Simulation summary

According to VASP (LAK), GaIn₃As₂Sb₂/InAs (cation first, ε = +0.9% in InAs) (remark: positive if it keeps its carrier in the second material) has a valence band discontinuity of -0.406 eV and a ΔE_c of 0.103 eV.
According to our DFT code (PBE), GaInAs₂/Ga₄As₃Sb (cation first, ε = +0% in Ga₄As₃Sb) (remark: positive if it keeps its carrier in the second material) has a valence band discontinuity of 0.109 eV and a ΔE_c of -0.157 eV.
According to VASP (LAK), AlInP₂/GaInAs₂ (cation first, ε = −1% in GaInAs₂) (remark: positive if it keeps its carrier in the second material) has a valence band discontinuity of 0.607 eV and a ΔE_c of 0.660 eV.
According to VASP (PBE), Ge₇Sn on Ge under a strain of +0.7% (remark: positive if it keeps its carrier in the second material) has a valence band discontinuity of -0.146 eV and a ΔE_c of -0.175 eV.
At the VASP (PBE) level, InP/InAs (cation first, ε = +0.25% in InAs) (remark: positive if it keeps its carrier in the second material) shows a valence band discontinuity of 0.171 eV and a ΔE_c of 0.506 eV.
According to VASP (PBE), AlInP₂/Ga₃InAs₄ (cation first, ε = −1% in Ga₃InAs₄) (remark: positive if it keeps its carrier in the second material) has a valence band discontinuity of 0.563 eV and a ΔE_c of 0.914 eV.
At the HSE06 with PBE spin-orbit shift and PBE potential alignment level, In4PAs3 on Al3GaSb4 at +0% strain, cation first, with Ge–Ge pairs (remark: positive if it keeps its carrier in the second material) shows a valence band discontinuity of 0.524 eV and a ΔE_c of -1.06 eV.
According to HSE06 with PBE spin-orbit shift and PBE potential alignment, MgZn₂CdSe₄/Ga₃InAs₄ (cation first, ε = +1% in Ga₃InAs₄) (remark: positive if it keeps its carrier in the second material) has a valence band discontinuity of 1.53 eV and a ΔE_c of 0.0255 eV.
According to our DFT code (r²SCAN), ZnTe/GaInAsSb (cation first, ε = +0.25% in GaInAsSb) (remark: positive if it keeps its carrier in the second material) has a valence band discontinuity of 0.677 eV and a ΔE_c of 1.11 eV.
According to HSE06 with PBE spin-orbit shift and PBE potential alignment, In₄P₃As/GaIn₃As₃Sb (cation first, ε = −1.2% in GaIn₃As₃Sb) (remark: positive if it keeps its carrier in the second material) has a valence band discontinuity of 0.454 eV and a ΔE_c of 0.323 eV.
According to our DFT code (r²SCAN), InAs on In2PAs at +0% strain, cation first (remark: positive if it keeps its carrier in the second material) has a valence band discontinuity of -0.196 eV and a ΔE_c of -0.272 eV.